tetragonal NaTaO3 by r2SCAN+rVV10 => electron effective mass for density of states calculations 1.44 mₑ, hole density-of-states effective mass 4.63 mₑ, minimum energy separation to the next conduction band for states near the CBM 0.00 eV, effective electron mass m_n* in the direction of lowest mass 0.30 mₑ, m*_e along the heaviest axis 0.64 mₑ, energy separation between the CBM and the opposite-spin conduction band edge 0.00 eV